Compound & Space group & Case & Theory & Remark & Result \\
\hline
SiC & F-43m & recoiling C atom, bonded to 4 Si, 184-atom cell at 0 K, kicked along [0.75 0.4 1], 54° from pointing at a bonded neighbour, on a line that passes 1.0 Å from the C atom 2.9 Å ahead, one trajectory after a recoil of 27.1 eV & DFT-r2SCAN & not checked against measurements; run without spin, though a magnetic state lies lower & excess energy of the relaxed damaged cell over the undamaged cell 11.53 eV \\
MgO & #225 & Mg PKA, PKA bonded to 6 O, 184-atom supercell, 0 K, recoil along [-0.03 0.87 1], 41° from the direction to a bonded neighbor, impact parameter 0.2 Å relative to the Mg atom 3.0 Å ahead & r2SCAN molecular dynamics & not checked against measurements & stored energy of the relaxed damage for a recoil energy of 42.8 eV 9.90 eV \\
Si₃N₄ & - & Si PKA, β-Si₃N₄ type, single 39.1 eV recoil event from a site 4-fold coordinated by N, 182-atom simulation cell at 0 K, initial velocity ≈3° from antiparallel to one atom-to-neighbor bond vector, 68° from head-on with a bonded atom and 87° from the c-axis, N lying 4.8 Å along the initial line of flight and 1.4 Å off it & DFT-r2SCAN & not checked against measurements & excess energy of the relaxed damaged cell over the undamaged cell 17.71 eV \\
AlN & #186 & N PKA, wurtzite lattice, 4 Al nearest neighbours, simulation cell of 192 atoms at 0 K, initial velocity at roughly 3° to [0001̄] and 3° to the direction towards a bonded neighbour, along a line passing 0.1 Å from the Al atom 1.9 Å in front, a single 117 eV recoil event & HSE06 on r2SCAN geometries & not checked against measurements & excess energy of the relaxed damaged cell over the undamaged cell 11.88 eV \\
Al2O3 & - & recoiling O atom, corundum structure, bonded to 4 Al, 190-atom cell at 0 K, kicked along [-0.77 -0.23 1 0.05], 53° from pointing at a bonded neighbour, on a line that passes 0.6 Å from the O atom 2.5 Å ahead, one trajectory after a recoil of 24.8 eV & HSE06 on r2SCAN geometries & not checked against measurements & excess energy of the relaxed damaged cell over the undamaged cell 11.22 eV \\
SiO2 & - & recoiling O atom, α-quartz structure, bonded to 2 Si, 180-atom cell at 0 K, kicked along [-0.37 -0.63 1 -0.83], 23° from pointing at a bonded neighbour, on a line that passes 0.6 Å from the Si atom 1.5 Å ahead & r2SCAN molecular dynamics & not checked against measurements & stored energy of the relaxed damage for a recoil energy of 35.7 eV 4.89 eV; stored energy of the relaxed damage for a recoil energy of 42.8 eV 8.35 eV \\